Relaxed structures from a DFT study of the aqueous cleavage of the Si-O bond of Si(OSiH3)2(OH)-OSiH3 (a cluster model of SiO2) by water (helped by H3PO4); 3 further explicit waters

They can include metastable forms and fragments. Learned potentials proposed many of the starting structures.

The reactants' complex (21 H, 12 O, 1 P and 4 Si atoms, singlet), relaxed in B3LYP-D4 in a continuum of water:
38
pbc="F F F"
O -0.48 -0.996 1.487
Si -1.648 -1.046 0.332
O -0.948 -0.443 -1.006
Si -1.03 0.909 -1.984
O -2.111 -2.567 0.087
Si -2.543 -3.839 -0.873
O -2.896 -0.123 0.766
Si -4.518 0.131 0.951
O 1.017 -2.199 -2.104
O 3.007 -0.754 -1.308
P 2.703 0.146 -0.063
O 2.16 -0.796 1.083
O 4.139 0.556 0.383
O 1.774 1.283 -0.331
O 2.56 3.891 -0.031
O 4.368 2.77 1.649
O 0.099 1.962 1.807
H -0.621 -1.452 2.332
H -2.301 0.844 -2.743
H 0.115 0.845 -2.913
H -1.008 2.138 -1.166
H -1.667 -4.987 -0.549
H -3.956 -4.182 -0.593
H -2.382 -3.459 -2.295
H -4.768 0.55 2.348
H -5.251 -1.123 0.654
H -4.936 1.199 0.016
H 0.987 -3.051 -1.64
H 0.26 -1.689 -1.752
H 2.239 -1.346 -1.626
H 1.171 -0.844 1.191
H 4.223 1.42 0.936
H 2.215 2.985 -0.216
H 1.817 4.367 0.371
H 4.025 2.727 2.555
H 3.712 3.318 1.142
H -0.21 1.079 2.063
H 0.681 1.776 1.039
